DFT results

r²SCAN+rVV10 run on PaUSb₄ (space group P4mm, No. 99) finished: DOS at EF with SOC = 0.83 per eV per atom
DFT (r2SCAN) run on Rb₃MoH₇ (space group Fmm2, No. 42) finished: energy above the convex hull = 33 meV atom⁻¹, cohesion energy = 2.41 eV/atom, density ρ = 3.24 g/cc
r²SCAN+rVV10 run on Tl₃CeSb₃Se₈ (space group R-3m, No. 166) finished: E_f = -0.66 eV/atom
DFT (r2SCAN) run on YSc₃Fe₈ (space group R3m, No. 160) finished: average atomic basin volume of yttrium from Bader analysis = 14.7 Å^3, average atomic basin volume of scandium from Bader analysis = 11.3 Å^3, average atomic basin volume of iron from Bader analysis = 16.6 Å^3